[LDA] PbSb2O6-type CaSb2O6 (P-31m): calculated minimum direct band gap = 3.040 eV
[PET-OMAD-S+D3(BJ) (machine-learned potential)] Ga3P2As (Imm2), +1.2% uniaxial strain along [001]: average volume per atom = 20.4 Å^3/atom
[SevenNet-0 (machine-learned potential)] Ti4CrFe2Ir (R3m) (remark: without LO-TO splitting): maximum zone-center phonon frequency (no LO-TO splitting) = 268 cm^-1
[PBE+D3] In3NPAs (Cm), +0.8% uniaxial strain along [001]: calculated VBM–CBM gap = 0.00 eV
[LDA] ordered RbCaAs0.5Sb0.5 (P4mm): calculated minimum direct band gap = 1.545 eV
[PBE] ZrV5CN5 (P3m1), +2% biaxial strain in the (0001) plane, other dimensions held: density of states N(E) averaged over approximately E_F ± 0.4 eV = 0.505 states/eV per atom
[PBE] CsLiWO4 (I-4) (remark: without LO-TO splitting): maximum zone-center phonon frequency (no LO-TO splitting) = 937 cm^-1
[PBEsol] RuCuAl4 (P4/mmm), -1% biaxial strain in the (001) plane: density of states N(E) averaged over approximately E_F ± 0.2 eV = 0.343 states/eV per atom, elastic strain energy = 2.265 meV/atom, ⟨σ_∥⟩ (tension positive) = -2.219 GPa